Computed values

At the r2SCAN level, defect complex V_O + 2 F near the heterointerface of a monoclinic HfO₂(001) film on amorphous SiO₂ (interface 1, 5.9 Å deep in the monoclinic HfO₂) (remark: one site in one model; shallow levels aren't counted; its depth differs with its charge) shows a stable charge with the Fermi level at the VBM of monoclinic HfO2 of 1 e and a stable charge with the Fermi level at the CBM of monoclinic HfO2 of 0.00 e.